Computed values

formula & symmetry & theory & volume [Å³ per atom] \\
\hline
Ga7P2N4Sb & R3m, rhombohedral & PET-OMAD-S (machine-learned potential) & 16 \\